First-principles data

Q: What does r2SCAN+D3(BJ)-ATM give for C substituting for N (site 1 of 2) in CaSiN2 in Pna21 (1 in 16)?
A: The substitution energy is 4.18 eV.

Task: estimate the HSE06 result for rhombohedral GaAl3BAs5 (11-20) in R3m (slab thickness = 3.9 Å).
Answer: computed band gap 2.25 eV

Task: estimate the HSE06@PBE result for monoclinic NaMoO3F (010) in P21/m (slab thickness = 3.7 Å).
Answer: computed band gap 5.71 eV

Task: estimate the LDA result for Ti substituting for Ga in L12 Fe3Ga in Pm-3m (25% Ti).
Answer: density of states within about 0.4 eV of the Fermi level 1.039 states/eV per atom, spin polarisation near the Fermi level -22.76 %, net spin moment of the cell 23.26 μB and largest spin moment on one atom 1.986 μB

Task: estimate the HSE06 result for Cu substituting for Al (site 2 of 2) in D022 NbAl3 in I4/mmm (1 in 27).
Answer: substitution energy 0.93 eV

Q: What does mTASK give for a sheet of orthorhombic YSI in Pmmn (2-layer)?
A: The ionization potential is 7.24 eV.

Task: estimate the r²SCAN result for indium on the titanium site in NiAs-type titanium monosulfide (on 1 of 18 sublattice sites).
Answer: substitution energy 4.17 eV

Q: What does PET-MAD-S 1.6 (machine-learned potential) give for Sn substituting for Mg in MgCN2 in R-3m (1 in 8)?
A: The substitution energy is 4.76 eV.

Q: What does LDA give for cadmium on the zinc site (site 4 of 5) in trigonal zinc oxide in P3m1 (on 1 of 15 sublattice sites) (remark: doubtful: it includes the strain energy of another functional's geometry)?
A: The substitution energy is 1.25 eV.

Task: estimate the HSE06 result for the neutral scandium vacancy in tetragonal ScHfZn2 in P4/mmm (32-atom simulation cell).
Answer: density of states within about 0.4 eV of the Fermi level 0.553 states/eV per atom

Q: What does r²SCAN give for monoclinic CuAg2O in C2/m?
A: The volume is 13.7 Å³/atom.

Task: estimate the optB88-vdW result for monoclinic Sn2PtS6 in C2/m.
Answer: electron effective mass 0.46 m_e